When the Mg_{C} defect in cubic C (carbon) (Fd3̄m, cubic) (+1 charge state, S = 3/2, nearly tetrahedral (Td) symmetry) is calculated with PBEsol on HSE06 geometries, the total spin population on the C atoms is 2.81 electrons and the total spin population on the Mg atoms is 0.18 electrons. We ran PBEsol on HSE06 geometries on the C_{O} defect in B4 zinc(II) oxide (spin-3/2 defect with charge +1 in a roughly C_3v configuration) (remark: this charge is never the stable one) and found that its total spin population on the C atoms is 1.71 electrons, its total spin population on the O atoms is 0.73 electrons and its total spin population on the Zn atoms is 0.56 electrons.